[optB88-vdW//r2SCAN+rVV10] pristine (100) surface of TiN, reaction GaMe3 → GaMe2* + Me* (GaMe3 = trimethylgallium), in-plane cell area 1.16 nm² (remark: not checked against measurements): energy of the adsorbed products relative to the separated reactants = -0.72 eV
[r2SCAN] CuAu-type As2GaIn, H_i-Va_As pair, ordered phase of the alloy, minimum-energy defect configuration at each q (remark: not checked against measurements): defect relaxation volume in charge state +2 at E_F = E_VBM = 8.5 Å³, relaxation volume (charge state +2, electron reservoir at the CBM) = 39.3 Å³, gradient of formation energy against tensile biaxial strain, (001) plane, charge +2, p-type limit (E_F at VBM) = -79 meV/%, min ∂E_form/∂ε for uniaxial stress along tetragonal [100], tension positive, minimum taken over orientations, charge state q = +2, ε_F = VBM = -103 meV/%, maximum strain derivative of the defect formation energy over orientations, uniaxial tension along [100] of the tetragonal cell, charge state +2, Fermi level at the VBM = 25 meV/%
[r2SCAN on r2SCAN+rVV10 geometries] 180° DW on (010) in o-Hf0.929Ce0.071O2 (Pca21), tetragonal order parameter reversed, polar layers in phase, local symmetry Pbca, one randomly generated arrangement with 168 sites (remark: not checked against measurements): domain wall energy = -29 mJ/m², mean barrier for the wall to move one step, held flat (with oxygen crossing the cation plane) = 276 mJ/m²
[rev-vdW-DF2] SiI2 surface species on a Mo3Si(110) slab with silicon termination (remark: some starts fell apart, so it may be short-lived): ΔZPE of adsorption = 0.02 eV, net atoms-in-molecules (AIM) charge of the adsorbate = -0.41 e, ΔΦ upon adsorption (1 adsorbate per 1.35 nm²) = 0.18 eV, highest harmonic wavenumber of the adsorbate = 290 1/cm
[RPBE] Mo_5 cluster on uncovered β-Mo2N(001), lowest-lying isomer found, unreacted with the support (remark: the same calculation in r2SCAN+rVV10 missed its lab check): E_b = [n E_adatom/slab − E_cluster/slab − (n − 1) E_slab]/n = 0.97 eV, detachment energy of one atom to an isolated adatom = 1.10 eV, formation energy per atom relative to the bulk metal = 1.40 eV, average energy per atom needed to remove all atoms of the cluster from the surface to vacuum as free atoms = 4.25 eV
[r2SCAN + SOC] LaAuCd (P-62m), r2SCAN structure: specific Sharvin conductance, (0001) plane = 0.500 ×10¹⁵ S/m², specific Sharvin conductance, (10-10) plane = 0.355 ×10¹⁵ S/m², specific Sharvin conductance, (11-20) plane = 0.354 ×10¹⁵ S/m², specific Sharvin conductance, (10-11) plane = 0.488 ×10¹⁵ S/m²
[PBEsol] α-cristobalite SiO2(101) with a single-silanol density of 4.9 nm⁻², band of the bend of CH bonded to two C and Hf (mixed with the C-C stretch of CH bonded to two C and Hf; the 3rd highest in wavenumber of 5 such; 2 modes per cell) at the reacting site after the step O-H* + Hf(MeCp)2Me(OMe) → O-Hf(MeCp)2(OMe)* + CH4, 1.6 nm² per periodic cell (remark: not checked against measurements; the product may have lower forms): integrated IR absorption intensity per cell, polarised along the surface normal = 15 km/mol
[B3LYP-D4/C-PCM] third intermediate in the aqueous cleavage of the Ge-O bond of GeCl3-OGeH3 (a cluster model of GeO2) by F⁻, 3 further explicit waters, etchant at 1 mol/L, associative path; at this point: adduct: length of the Ge–O bond to the leaving group = 1.997 Å, Ge–F bond distance (new bond) = 1.840 Å, entering group–reaction centre–leaving group bond angle = 84 degrees
[r2SCAN + T-matrix and Boltzmann transport] elemental silicon, Te_Si, charge state +2, free-carrier scattering neglected, defect concentration 1 × 10²⁰ cm⁻³ (remark: this method missed its lab check on dopants that give free carriers): lattice thermal conductivity (LTC) at T = 200 K = 95.5 W/(m K), lattice thermal conductivity (LTC) at T = 400 K = 55.7 W/(m K), lattice thermal conductivity (LTC) at T = 600 K = 40.1 W/(m K)
[HSEsol] HfSiO4 (I41/amd), Sn on Hf's site, in its lowest form at each charge (remark: the supercell may bias an open shell's anisotropy; not checked against measurements): lowest principal elastic dipole moment at charge +1 and E_F = E_v (positive sign: defect expands the lattice) = -3.0 eV, intermediate principal value of the force dipole tensor (elastic dipole, positive for dilation of the crystal) in the +1 charge state, E_F at the valence band top = -0.6 eV, largest principal elastic dipole component, q = +1, Fermi level referenced to and set at the VBM (positive sign for lattice dilation) = 4.1 eV
[HSE06 on r2SCAN geometries] amorphous In-Ga-Zn oxide (In:Ga:Zn = 3:1:2), O atom (bonded to 2 In, 1 Ga and 1 Zn at 1.81 to 2.32 Å), defect-free, quenched sample 7 (remark: such values missed their lab check; a learned potential made the glass): ¹⁷O NMR quadrupolar coupling parameter C_Q = -3.52 MHz
[ωB97M-V//PBE0-D3(BJ)] gas-phase reaction Sb(NHtBu)3 → Sb(NHtBu)2 + NHtBu (remark: not checked against measurements): bond dissociation enthalpy (BDE) at 298 K = 259.0 kJ/mol, free energy change ΔG for the reaction at 298 K, 1 bar = 198 kJ/mol, free energy change ΔG for the reaction at 500 K, 1 bar = 154 kJ/mol, free energy change ΔG for the reaction at 700 K, 1 bar = 110 kJ/mol
[HSE06] monoclinic hafnium zirconate (Pc), N interstitial migration, an ordered alloy, path: the lowest for long-range travel along one line, charge -3 (remark: a rival form or path lies close; not checked against measurements): lowest principal value of the migration dipole tensor, P_saddle − ⟨P_ground⟩ with the ground state averaged over its orientations (positive when it dilates the lattice) = -10.8 eV, second-largest eigenvalue of the migration dipole tensor P_sad − ⟨P_gs⟩, ground state averaged over its orientations, positive sign for dilation = -8.0 eV, highest principal value of the activation elastic dipole tensor (saddle point minus orientation-averaged ground state, positive for expansion) = 5.0 eV
[LAK on r2SCAN geometries] amorphous indium gallium zinc oxide with an atomic ratio of In:Ga:Zn = 1:1:2, O atom (bonded to 1 In, 1 Ga and 1 Zn; 3.21 Å from the defect) at interstitial H (charge -1; as H on metal; nearest metals In at 1.8 Å, In at 1.9 Å, Zn at 2.2 Å, Zn at 2.9 Å and Zn at 3.2 Å) (remark: such values missed their lab check; a learned potential made the glass; usually not the lowest form at this charge; includes a lasting rearrangement of the glass): ¹⁷O NMR quadrupolar coupling parameter C_Q = -3.16 MHz
[r2SCAN-D4//ωB97X-D3(BJ)] gas-phase dissociative ionization e⁻ + TaF4(OSiMe3) → TaF4 + OSiMe3⁺ (rearranged) + 2 e⁻ (remark: not checked against measurements): thermodynamic threshold (T = 0 K) = 11.51 eV
[HSE06 on r2SCAN geometries] amorphous InGaZnO4 with a low mass density of 4.75 g cm⁻³, O atom (bonded to 4 Zn at 1.94 to 2.05 Å), pristine, quenched model 4 (remark: such values missed their lab check; a learned potential made the glass): ¹⁷O NMR quadrupolar coupling parameter C_Q = -2.53 MHz